Computed values

compound & symmetry & theory & result \\
\hline
Ga12MnY3 & P4/mmm & r²SCAN & magnetic moment 0.23 μB/atom \\
Zn$_{6}$Mg$_{6}$La & Immm & r²SCAN & L* 90; colour parameter a* -1; b* 4; metric chroma C*$_{ab}$ 4 \\
SnIn$_{2}$AgBa & I4mm & r²SCAN & DOS at E$_{F}$ with SOC 0.23 per eV per atom \\
FeCo3B4 & Pm & r²SCAN & magnetic moment 0.13 μB/atom \\
AgLaCa$_{2}$ & Cmcm & r²SCAN & distance between the nearest lanthanum and silver atoms 3.13 Å; distance between the nearest calcium and silver atoms 3.14 Å \\
N$_{4}$H$_{4}$O$_{4}$ & P2$_{1}$/c & r²SCAN+rVV10 & electron effective mass along [010] 4.4 m_e; effective mass of electrons at an angle of 14° to the normal of the ab plane 5.7 m_e; electron effective mass at 14° from the a axis 6.7 m_e \\
AuPd$_{3}$La$_{4}$ & Pmm2 & r²SCAN & absorption cross section per unit volume of a small sphere in water from 400 to 700 nm 21 μm²/μm³; absorption cross section per unit volume of a small sphere in water from 700 to 1350 nm 7.8 μm²/μm³ \\
KTa$_{3}$O$_{12}$Te$_{2}$ & Pbcm & r²SCAN shifted to the HSE06 gap & refractive index at 589 nm for light polarized along a 2.14; n (E ∥ b, λ = 589 nm) 2.02; n (E ∥ c, λ = 589 nm) 2.13 \\
Cu$_{2}$La$_{2}$Si & Cmmm & r²SCAN & La 5d orbital occupancy per atom 2.3; occupied La 5d band centre relative to E$_{F}$ -2.22 eV; La 4f orbital occupancy per atom 0.2; occupied La 4f band centre relative to E$_{F}$ -1.43 eV; Cu 3d orbital occupancy per atom 9.7; occupied Cu 3d band centre relative to E$_{F}$ -3.20 eV \\
Ga$_{2}$Fe$_{3}$Y & P6/mmm & r²SCAN & EFG tensor eigenvalue V$_{zz}$ for Y 0.43 ×10²¹ V/m²; Y quadrupolar asymmetry parameter η$_{Q}$ 0.00; EFG tensor eigenvalue V$_{zz}$ for Fe -5.35 ×10²¹ V/m²; Fe quadrupolar asymmetry parameter η$_{Q}$ 0.18; EFG tensor eigenvalue V$_{zz}$ for Ga -10.4 ×10²¹ V/m²; Ga quadrupolar asymmetry parameter η$_{Q}$ 0.00 \\
Ba8Zr3Sb4O24 & I4/mmm & r²SCAN & band gap pressure coefficient 59.5 meV/GPa; calculated change in band gap per unit volumetric strain -8.23 eV; bulk modulus B 138 GPa \\
Rh$_{2}$Mg$_{5}$ & R$\bar{3}$m & r²SCAN & unscreened free-carrier plasma energy ħω_p 4.86 eV; lowest unscreened intraband plasma energy over electric-field directions 4.28 eV; energy of the lowest plasmon mode 13.12 eV; plasmonic figure of merit −ε′/ε″ at 633 nm 0.44; solar absorptance at zero transmittance 39 %; VLT (10 nm film) 33 % \\